ωB97M(2)//PBE0-D3(BJ) predicts that the gas-phase reaction CH3NC(CH3)NCO → CH3NCCH2 + NHCO (remark: not checked against measurements) has a ΔH_298K of reaction of 123.5 kJ mol⁻¹.
collision-limit rate theory on ωB97M-V//ωB97X-D3(BJ) gives the vapor-phase conversion of AlCl3 and BH3 into AlHCl2 and BH2Cl by exchange of ligands (remark: not checked against measurements; no saddle was found, and the real rate may be far lower) a log10 P_rxn per collision (upper limit, 100 °C, high-P limit) of -5.4, a log10 P_rxn per collision (upper limit, 200 °C, high-P limit) of -4.1, a log10 P_rxn per collision (upper limit, 300 °C, high-P limit) of -3.2 and a log10 P_rxn per collision (upper limit, 400 °C, high-P limit) of -2.6.